We ran r²SCAN+rVV10 on the cross-layer O_SeV_Se complex in suspended monolayer 2H-WSe2 and found that its equilibrium charge state at midgap is 0.00 e.
We ran rev-vdW-DF2 on Ta_Mo in free-standing monolayer 2H-MoSe2 and found that its equilibrium charge state at midgap is -1 e.
When Hf on Ti's site in free-standing monolayer TiS3 is calculated with r²SCAN+rVV10, the equilibrium charge state at midgap is 0.00 e.
We ran rev-vdW-DF2 on Si_Se in free-standing monolayer InSe and found that its equilibrium charge state at midgap is 0.00 e.
We ran hybrid DFT (HSE06) on O2 on Se's site in free-standing monolayer PdSe2 (pentagonal) and found that its equilibrium charge state at midgap is 0.00 e and its unique stable charge state is 0.00 e.
We ran hybrid DFT (HSE06) on Te on Se's site in free-standing monolayer 1T-HfSe2 and found that its equilibrium charge state at midgap is 0.00 e and its unique stable charge state is 0.00 e.
When free-standing 2H-MoS2 monolayer with an adsorbed Sn atom is calculated with r²SCAN+rVV10, the equilibrium charge state at midgap is 1 e.
When Sc_W in free-standing monolayer 2H-WS2 is calculated with dielectric-dependent range-separated hybrid r²SCAN (remark: a further charge may be stable), the equilibrium charge state at midgap is -1 e, the most positive stable charge state is 1 e and the lowest stable charge state is -2 e.
We ran hybrid DFT (HSE06) on As_Te in free-standing monolayer 2H-MoTe2 and found that its equilibrium charge state at midgap is -1 e, its most positive stable charge state is 0.00 e and its lowest stable charge state is -1 e.
When an adatom of In on free-standing monolayer h-BN is calculated with r²SCAN+rVV10 (remark: a further charge may be stable), the equilibrium charge state at midgap is 0.00 e.
When substitutional Se on the Sn site in a freestanding puckered SnSe monolayer is calculated with dielectric-dependent range-separated hybrid r²SCAN, the equilibrium charge state at midgap is -2 e, the most positive stable charge state is 2 e and the lowest stable charge state is -2 e.
We ran rev-vdW-DF2 on the adsorbed Au atom on suspended single-layer penta-PdS2 and found that its equilibrium charge state at midgap is 0.00 e.
We ran r²SCAN+rVV10 on the intralayer interstitial Se_i in free-standing Janus 2H WSSe monolayer and found that its equilibrium charge state at midgap is 0.00 e.
When P on Se's site in free-standing monolayer GaSe is calculated with rev-vdW-DF2, the equilibrium charge state at midgap is -1 e.
When O_Te in free-standing monolayer GaTe is calculated with rev-vdW-DF2, the equilibrium charge state at midgap is 0.00 e.
We ran dielectric-dependent range-separated hybrid r²SCAN on freestanding 1T-SnS2 monolayer with one Ag adatom and found that its equilibrium charge state at midgap is 1 e, its most positive stable charge state is 1 e and its lowest stable charge state is -1 e.
We ran dielectric-dependent range-separated hybrid r²SCAN on Nb on W's site in free-standing monolayer 2H-WTe2 (remark: a charge is only barely stable) and found that its equilibrium charge state at midgap is -1 e, its most positive stable charge state is 1 e and its lowest stable charge state is -1 e.
When the opposite-side S divacancy in free-standing 1T-phase monolayer ZrS2 is calculated with hybrid DFT (HSE06) (remark: a further charge may be stable), the equilibrium charge state at midgap is 2 e, the most positive stable charge state is 2 e and the lowest stable charge state is 0.00 e.
We ran rev-vdW-DF2 on Nb on Mo's site in free-standing monolayer MoSSe (Janus 2H) and found that its equilibrium charge state at midgap is -1 e.
We ran r²SCAN+rVV10 on substitutional P on the S site in a freestanding puckered GeS monolayer and found that its equilibrium charge state at midgap is -1 e.
When freestanding 1T-PtSe2 monolayer with one Al adatom is calculated with dielectric-dependent range-separated hybrid r²SCAN, the equilibrium charge state at midgap is 0.00 e, the most positive stable charge state is 1 e and the lowest stable charge state is -1 e.